First-principles data

A copper substitutional on scandium in orthorhombic Ba3ScBi3 in Cmce was studied in the study of a defect (r2SCAN+rVV10, along one configuration coordinate), where its defect luminescence FWHM at room temperature equals 0.24 eV and its defect Huang-Rhys factor S equals 18.7.

Cr on Bi's site in orthorhombic Bi2Se3 in Pnma was studied in the study of a defect (r2SCAN+rVV10, along one configuration coordinate), where its defect luminescence FWHM at room temperature equals 0.46 eV and its defect Huang-Rhys factor S equals 121.3.

A silver substitutional on cadmium in trigonal ordered CdSe0.8S0.2 in P3m1 was studied in the study of a defect (r2SCAN+rVV10, along one configuration coordinate), where its defect luminescence FWHM at room temperature equals 0.24 eV and its defect Huang-Rhys factor S equals 8.9.

Within the study of a defect (r2SCAN, along one configuration coordinate), a strontium substitutional on lanthanum in tetragonal Ca2LaAgF8 in I4/mmm is found to have a defect luminescence FWHM at room temperature of 0.77 eV and a defect Huang-Rhys factor S of 37.2.

An iron substitutional on zirconium in orthorhombic PbZrO3 was studied in the study of a defect (r2SCAN, along one configuration coordinate), where its defect luminescence FWHM at room temperature equals 0.60 eV and its defect Huang-Rhys factor S equals 13.8.

A gallium substitutional on magnesium in cubic Mg6NiO8 in Fm-3m was studied in the study of a defect (r2SCAN, along one configuration coordinate), where its defect luminescence FWHM at room temperature equals 0.60 eV and its defect Huang-Rhys factor S equals 13.1.

Within the study of a defect (r2SCAN, along one configuration coordinate), a nickel substitutional on tin in monoclinic ordered BeSnAs0.5P1.5 in C2 is found to have a defect luminescence FWHM at room temperature of 0.21 eV and a defect Huang-Rhys factor S of 4.2.

Pd on In's site in beta-InSe in P63/mmc was studied in the study of a defect (r2SCAN+rVV10, along one configuration coordinate), where its defect luminescence FWHM at room temperature equals 0.29 eV.

An arsenic substitutional on sulfur in monoclinic Cu2ZnIn2S5 in Cm was studied in the study of a defect (r2SCAN, along one configuration coordinate), where its defect luminescence FWHM at room temperature equals 0.20 eV.

Within the study of a defect (r2SCAN, along one configuration coordinate), a tungsten substitutional on vanadium in orthorhombic Mg3V2O8 in Cmce is found to have a defect luminescence FWHM at room temperature of 0.70 eV and a defect Huang-Rhys factor S of 10.9.

A tin substitutional on niobium in rhombohedral ordered LiTa0.125Nb0.875O3 in R3 was studied in the study of a defect (r2SCAN, along one configuration coordinate), where its defect luminescence FWHM at room temperature equals 0.71 eV and its defect Huang-Rhys factor S equals 24.0.

Within the study of a defect (r2SCAN, along one configuration coordinate), a sodium substitutional on cadmium in beta-CdP2 is found to have a defect luminescence FWHM at room temperature of 0.14 eV.

A magnesium substitutional on aluminum in w-AlN was studied in the study of a defect (r2SCAN, along one configuration coordinate), where its defect luminescence FWHM at room temperature equals 0.56 eV and its defect Huang-Rhys factor S equals 8.5.

A vanadium substitutional on tin in orthorhombic SnPOF7 in Pbca was studied in the study of a defect (r2SCAN+rVV10, along one configuration coordinate), where its defect luminescence FWHM at room temperature equals 0.73 eV and its defect Huang-Rhys factor S equals 13.2.

Within the study of a defect (r2SCAN, along one configuration coordinate), an aluminum substitutional on silicon in α-Zn2SiO4 is found to have a defect luminescence FWHM at room temperature of 0.66 eV and a defect Huang-Rhys factor S of 16.6.

Within the study of a defect (r2SCAN+rVV10, along one configuration coordinate), Sb on Se's site in Cd4Se3S in Pmn21 is found to have a defect luminescence FWHM at room temperature of 0.32 eV and a defect Huang-Rhys factor S of 18.2.

Within the study of a defect (r2SCAN, along one configuration coordinate), a tantalum substitutional on tellurium in hexagonal Ba3Te2O9 in P63/mmc is found to have a defect luminescence FWHM at room temperature of 0.74 eV and a defect Huang-Rhys factor S of 25.7.

Within the study of a defect (r2SCAN+rVV10, along one configuration coordinate), Cr on Ga's site in Ga2Te3 in Cc is found to have a defect luminescence FWHM at room temperature of 0.22 eV and a defect Huang-Rhys factor S of 9.4.

Pd on Al's site in zinc-blende AlP in F-43m was studied in the study of a defect (r2SCAN, along one configuration coordinate), where its defect luminescence FWHM at room temperature equals 0.23 eV and its defect Huang-Rhys factor S equals 3.6.

Within the study of a defect (r2SCAN, along one configuration coordinate), a copper substitutional on nickel in monoclinic Mg2Ni3O8 in C2/m is found to have a defect luminescence FWHM at room temperature of 0.31 eV and a defect Huang-Rhys factor S of 5.2.

Cu on Al's site in Y4Al2O9 in P21/c was studied in the study of a defect (r2SCAN, along one configuration coordinate), where its defect luminescence FWHM at room temperature equals 0.70 eV and its defect Huang-Rhys factor S equals 16.0.

A copper substitutional on silicon in 8H-SiC in P63mc was studied in the study of a defect (r2SCAN, along one configuration coordinate), where its defect luminescence FWHM at room temperature equals 0.33 eV and its defect Huang-Rhys factor S equals 2.3.

A nitrogen substitutional on oxygen in tetragonal Sr2HfO4 in P42/ncm was studied in the study of a defect (r2SCAN, along one configuration coordinate), where its defect luminescence FWHM at room temperature equals 0.69 eV and its defect Huang-Rhys factor S equals 25.6.

P on S's site in Ag2ZnIn2S5 in Cm was studied in the study of a defect (r2SCAN, along one configuration coordinate), where its defect luminescence FWHM at room temperature equals 0.23 eV and its defect Huang-Rhys factor S equals 8.0.